Simulation summary

Crystal  Space group  Theory  E_form [eV/atom]
AgBeCuSnTe₄  I4̄  optB86b-vdW  -0.1
MoRu3Si2  P4/mmm  PET-OMAD-S (machine-learned potential)  -0.5
B₄VY  P6/mmm  PBEsol  -0.7
AuHfIn  F4̄3m  r2SCAN  -0.5
Ge₂PtS₆  C2/m  rVV10  -0.4
LiRbKSb  F-43m  HSE06  -0.2
Al₄AsN₃  R3̄m  r2SCAN+rVV10  -0.9
RhCo2Sn  P4/mmm  r2SCAN+rVV10  0.0